rhombohedral Ba₃W₂O₉ (space group R3̄c, #167), mobile electrons
functional: r²SCAN + spin-orbit coupling
remark: The electrons are so heavy that they may hop rather than move in bands, which the calculation assumes
Seebeck coefficient at 300 K (doping 1e+18 per cm³): -731 μV/K
Seebeck coefficient at 300 K (doping 1e+19 per cm³): -532 μV/K
Seebeck coefficient at 300 K (doping 1e+20 per cm³): -334 μV/K
Seebeck coefficient at 300 K (doping 1e+21 per cm³): -132 μV/K

tetragonal TlInTe2 (space group I4/mcm), holes
functional: HSE06 + spin-orbit coupling
Seebeck coefficient at 600 K (doping 1e+18 per cm³): 486 μV/K
Seebeck coefficient at 600 K (doping 1e+19 per cm³): 291 μV/K
Seebeck coefficient at 600 K (doping 1e+20 per cm³): 119 μV/K
Seebeck coefficient at 600 K (doping 1e+21 per cm³): 51 μV/K

C15 Laves phase CeIr₂
functional: DFT-r2SCAN
remark: has imaginary modes
most imaginary phonon frequency: -13 cm-1
highest phonon frequency: 217 cm-1

TaW3 (space group P2/m)
functional: DFT-r2SCAN
plasma energy: 6.4 eV
root mean square Fermi speed: 0.88 ×10⁶ m/s
states of both spins at Fermi level: 0.33 per eV per atom
electron phonon coupling lambda: 0.17
transport electron phonon coupling: 0.17
phonon energy below which half of the transport coupling lies: 20 meV

double perovskite La₂NiTiO₆
functional: r²SCAN+U
nearest neighbours (Ti–O): 1.96 Å
nearest neighbours (Ni–O): 2.07 Å
nearest neighbours (La–O): 2.40 Å

tetragonal Zr₂N (space group I4₁/amd, #141)
functional: DFT-r2SCAN
phonon energy below which half of the resistivity at 77 K lies: 15 meV

orthorhombic YAlSe₃ (space group Cmc2₁, #36), at T = 600 K
functional: r²SCAN+rVV10
frequency below which heat is carried (50%): 34 cm-1
frequency below which heat is carried (90%): 114 cm-1

chalcopyrite BeSiN₂, at T = 300 K
functional: DFT-r2SCAN
cubic forces at classical thermal displacements percent of harmonic: 11
four phonon percent of heat carrying phonons scattering: 2
tunnelling percent of conductivity: 0.00